DFT results

* Sc3Ga4Ge2 in P-62m, (10-10) surface, 5.9 Å film: HSE06 theoretical energy band gap 0.0 eV
* RhPt5 in #123, Pt-site Pd (PdPt) (site 3 of 3), site fraction 1/45: MS-PBEl average DOS within approximately ±0.4 eV of the Fermi level 1.474 states/eV per atom
* CrIr3 in P63/mmc: r2SCAN magnetic moment per atom 0.2 μB per atom
* InGeO3 in #162, Ge-site Al (AlGe), site fraction 1/6: HSE06 (remark: doubtful: it includes the strain energy of another functional's geometry) substitution energy -1.2 eV
* Nb2GaN in #194: PBEsol a 3.124 Å, c-axis length 13.19 Å
* Rh2Si in #62, (100) face, 8.0-Å-thick slab: HSE06 average DOS within approximately ±0.2 eV of the Fermi level 0.438 states/eV per atom
* Pt3Si in C2/m, Bi substituting for Si, 1 in 8: HSE06 average DOS within approximately ±0.4 eV of the Fermi level 0.216 states/eV per atom
* Na4H8InBO8Cl2 in P-4m2: mBEEF (remark: doubtful) hole effective mass (harmonic mean over directions) 7.970 m_0
* WTi2SiC4 in P3m1, (11-20) surface, 6.5 Å film: LDA (remark: doubtful: it includes the strain energy of another functional's geometry) surface formation energy 2.3 J m⁻²
* PdCu5Zn6 in #65: r2SCAN average DOS within approximately ±0.4 eV of the Fermi level 0.274 states/eV per atom
* PdAu2Cu2Zn2 in #12: r2SCAN average DOS within approximately ±0.4 eV of the Fermi level 0.290 states/eV per atom
* CdZn2S2Te in #156, (11-20) face, 6.1-Å-thick slab: r2SCAN VBM depth below vacuum 5.8 eV